r²SCAN run on BaPtInSn2 (space group Imm2) finished: longest distance from In to its first shell of neighbours = 2.721 Å
GGA-PBEsol run on indium telluride In2Te (space group C2/m, No. 12), -1.5% (001) biaxial strain finished: longest distance from In to its first shell of neighbours = 3.336 Å, strain normal to the (001) plane = 1.116 %
r2SCAN+D3(BJ) run on InGa5Te3Se3 (space group Cm, No. 8), +1% axial strain in the [010] direction finished: longest distance from In to its first shell of neighbours = 2.821 Å, mean transverse strain = -0.315 %
r²SCAN run on indium aluminum nitride InAl2N3 (space group Imm2, No. 44), +1% (010) biaxial strain finished: longest distance from In to its first shell of neighbours = 2.179 Å, strain normal to the (010) plane = -0.527 %
r²SCAN run on indium aluminum antimonide InAl4Sb5 (space group Imm2, No. 44), -1.5% (001) biaxial strain finished: longest distance from In to its first shell of neighbours = 2.811 Å, strain normal to the (001) plane = 1.429 %
HSE run on scandium indium tungsten nitride ScInW2N6 (space group Pm, No. 6), -3% (100) biaxial strain finished: longest distance from In to its first shell of neighbours = 2.467 Å, strain normal to the (100) plane = 3.609 %
r²SCAN run on Ca-Cu-In compound CaCuIn2 (space group Cmcm, No. 63), under an applied pressure of 1 GPa finished: longest distance from In to its first shell of neighbours = 3.476 Å, change in volume = -1.679 %
r²SCAN run on AlIn3P3Sb (space group Pm), +1.2% uniaxial strain along [100] finished: longest distance from In to its first shell of neighbours = 2.793 Å, mean transverse strain = -0.402 %